First-principles data

Calculations on monoclinic ordered InI0.2Cl0.8 (#12) with r2SCAN+rVV10 yield an atomic volume of 30.5 Å^3/atom. Calculations on rhombohedral Sc2AuSe (#166) with DFT-r2SCAN yield a Re εr at 633 nm wavelength of 1.6 and an ε2 at 633 nm of 16. With r2SCAN+rVV10, we obtain for tetragonal Sr8Sb4OF2 (#139) an electron effective mass m* of 0.29 m₀. Calculations on monoclinic Zn6Ga2Al (#12) with DFT-r2SCAN yield a wavelength of the reflectance dip of 710 nm and a reflectance R(λ_dip) of 76 %. With r2SCAN shifted to the HSE06 gap, we obtain for orthorhombic CaTi2O5 (#63) a direct absorption onset at α = 1 μm⁻¹ of 4.75 eV, a calculated optical absorption onset relative to Eg of 0.34 eV, a direct absorption onset at α = 10 μm⁻¹ of 4.82 eV, an α_direct at λ = 589 nm of 0.00 per μm and a maximum theoretical PV efficiency for a 0.5-micrometer-thick absorber (direct absorption only) of 0.0 %. Calculations on tetragonal CaRhIrGa2 (#119) with DFT-r2SCAN yield a C_abs/V of a small sphere in water (400–700 nm) of 19 μm²/μm³ and a C_abs/V of a small sphere in water (700–1350 nm) of 4.1 μm²/μm³. With DFT-r2SCAN, we obtain for tetragonal Cu2MgTiSe4 (#121) a mean Cu Bader volume of 15.3 Å³, a mean Mg Bader volume of 6.9 Å³, a mean Ti Bader volume of 11.6 Å³ and a mean Se Bader volume of 33.4 Å³. With DFT-r2SCAN, we obtain for Ca2Ru3Ir2B4 (Fmmm) a Re εr at 633 nm wavelength of -1.8 and an ε2 at 633 nm of 11. With DFT-HSE06, we obtain for orthorhombic calcium pyrotantalate (#63) a calculated smallest direct gap of 4.43 eV, a calculated Eg^SOC of 4.41 eV and a calculated minimum direct band gap with spin-orbit coupling of 4.41 eV. With r2SCAN+rVV10, we obtain for tetragonal La4FeBi2 (#139) a net magnetization of 0.03 Bohr magnetons per atom. With r2SCAN+rVV10, we obtain for monoclinic SrSn5Cl12 (#12) a hull distance of 98 meV/atom, an E_coh per atom of 3.35 eV per atom, a calculated density of 3.47 g/cm³ and a formation energy per atom including spin-orbit coupling of -1.400 eV per atom. With DFT-r2SCAN, we obtain for tetragonal LiPdPtGa (#119) a C_abs/V of a small sphere in water (400–700 nm) of 22 μm²/μm³ and a C_abs/V of a small sphere in water (700–1350 nm) of 4.3 μm²/μm³. Calculations on trigonal Ba3FeSn2O9 (#164) with r2SCAN+U yield a ρλ figure of merit along the worst transport axis of 196 ×10⁻¹⁶ Ω m² and a spin polarization of the current of 100 %. With DFT-r2SCAN, we obtain for trigonal Rb3NaCu2F9 (#164) an electron effective mass for density of states calculations of 13 m₀, an effective density of states for electrons at T = 300 K of 1.2e+21 per cm³, an E(next same-spin CB) − E(lowest CB) of 0.00 eV, a hole mass of 22 m₀, a valence-band density-of-states effective mass of 13 m₀ and an effective density of states in the valence band at 300 K of 1.1e+21 per cm³. With DFT-r2SCAN, we obtain for orthorhombic Rb2Li3GaS4 (#72) a n(Rb 4p) per atom summed over filled states of 6.0, an occupied Rb 4p band centre relative to the VBM of -10.17 eV, a n(Ga 4s) per atom summed over filled states of 0.9, an occupied Ga 4s band centre relative to the VBM of -6.89 eV, a n(Ga 4p) per atom summed over filled states of 1.8 and a n(S 3p) per atom summed over filled states of 5.1. Calculations on monoclinic Cu2NiS3 (#9) with DFT-r2SCAN yield a Cu 3d contribution to N(EF) in states per eV per Cu atom of 0.47, a Ni 3d contribution to N(EF) in states per eV per Ni atom of 0.80 and a S 3p contribution to N(EF) in states per eV per S atom of 0.63. With DFT-r2SCAN, we obtain for hexagonal Ti2PtP2 (#194) a single-crystal elastic constant C11 of 260 GPa, a single-crystal elastic constant C12 of 229 GPa, a single-crystal elastic constant C13 of 97.4 GPa, a single-crystal elastic constant C33 of 175 GPa and a single-crystal elastic constant C44 of 61.1 GPa. With r2SCAN+SOC, we obtain for CsRb2Ge2Br7 (C2/m) a spin splitting of the valence band of 0.00 meV, a valence-band spin-splitting coefficient α of 0.00 eV Å, a SOC-induced conduction-band spin splitting of 0.00 meV and a linear spin-splitting coefficient of the conduction band of 0.00 eV Å. Calculations on La4In3 (R-3) with DFT-r2SCAN yield a single-crystal elastic constant C15 of 5.3 GPa. Calculations on rhombohedral Cr7Mn (#166) with DFT-r2SCAN yield a shear modulus μ of 108 GPa, a Young's modulus of 225 GPa, a Poisson ratio (ν) of 0.04, a calculated density of 6.59 g/cm³, an inverse volume compressibility of 81.0 GPa and a universal anisotropic index of 0.01. Calculations on Tl3OBr (P63/mmc) with r2SCAN+rVV10 yield an energy offset between the first and second valence bands of 0.42 eV. With r2SCAN shifted to the HSE06 gap, we obtain for tetragonal ErSF (#129) a n(E ⊥ c) at 589 nm of 2.49 and a refractive index nc at 589 nm of 2.25. With r2SCAN+rVV10, we obtain for hexagonal Na2LiSb (#194) an effective mass of electrons in the (001) plane of 0.23 m₀ and an electron effective mass along the c axis of 0.15 m₀. Calculations on orthorhombic BaSeS (#66) with r2SCAN+rVV10 yield a hole effective mass along [010] of 0.42 m₀, a hole effective mass along the a axis of 1.1 m₀ and an effective mass of holes in the c direction of 1.3 m₀.